Within HSE06, C₂₈H₂₂Cl₄O₄ (P1̄) is found to have a calculated band gap of 1.2 eV.
Cs₂MgCd₂Te₄ (C2/m) was studied in HSE06, where its calculated least direct gap equals 2.48 eV, its calculated band gap with spin-orbit coupling equals 2.22 eV and its calculated least direct gap with spin-orbit coupling equals 2.22 eV.
Within r²SCAN+rVV10, La4AuAsS2 (P2/m) is found to have a resistivity times mean free path along worst axis of 38.1 ×10⁻¹⁶ Ω m².
Within r2SCAN, RbSrAlF₆ (Imma) is found to have a hole mass (along b) of 4.1 m_e.
Within r2SCAN, Sr3TiO5 (I4/mcm) is found to have a shear modulus of 48.3 GPa, a Young's modulus of 121 GPa, a Poisson ratio of 0.26, a density of 4.77 g/cm³, a hydrostatic bulk modulus of 82.6 GPa and a universal anisotropy index of 0.14.
Rb3InOS2 (C2/m) was studied in r²SCAN+rVV10, where its electron mass (at 17° from [101]) equals 0.33 m_e, its electron mass (along b) equals 0.34 m_e and its electron mass (at 6° from [10−1]) equals 0.46 m_e.
Within r2SCAN, CoPt₃ (Imm2) is found to have a site moments (Co) of 2.30 μB. Measurements on CoPt3 (Cu3Au type, Pm-3m) find an ordered moment of 1.64 μB (for Co, atomically ordered).
NaV2O4 (Pmmn) was studied in r²SCAN+U shifted to the HSE06 gap, where its refractive index at 589 nm (along a) equals 1.84, its refractive index at 589 nm (along b) equals 1.93 and its refractive index at 589 nm (along c) equals 2.54.
AuGa5Te8 (C2) was studied in r²SCAN+rVV10, where its elastic constant (C11) equals 68.0 GPa, its elastic constant (C12) equals 29.3 GPa, its elastic constant (C13) equals 13.0 GPa, its elastic constant (C22) equals 56.3 GPa, its elastic constant (C23) equals 28.9 GPa and its elastic constant (C33) equals 68.6 GPa.
Within r2SCAN, Mn₃CoAs₂ (P4̄m2) is found to have a plasma frequency of 2.20 eV, a rms Fermi velocity of 3.08 ×10⁵ m/s, a resistivity times mean free path of 32.8 ×10⁻¹⁶ Ω m², a lowest plasma frequency of 0.69 eV, a highest plasma frequency of 2.64 eV and a resistivity times mean free path along best axis of 23.0 ×10⁻¹⁶ Ω m².
Within HSE06, CsK₂PbCl₅ (Immm) is found to have a calculated band gap of 4.0 eV.
Within r2SCAN, Na₃Cr₂USe₆ (C2/m) is found to have a volume of 23 Å³ per atom.
Within r2SCAN, RhPt₂Zn₅ (I4/mmm) is found to have a states at the Fermi level of 0.24 per eV per atom.
La₂Ni₃AgSn₄ (P4̄m2) was studied in r2SCAN, where its absorption of a small sphere in water (400 to 700 nm) equals 18 μm²/μm³ and its absorption of a small sphere in water (700 to 1350 nm) equals 8.2 μm²/μm³.
Pb₂Bi₂NiTi₃O₁₂ (P1) was studied in r²SCAN+U, where its energy of formation equals -2.2 eV per atom.
SrAg₂ZnIn (Imm2) was studied in r2SCAN, where its mean Bader basin volume (Sr) equals 20.5 Å³, its mean Bader basin volume (Ag) equals 25.3 Å³, its mean Bader basin volume (Zn) equals 20.3 Å³ and its mean Bader basin volume (In) equals 25.6 Å³.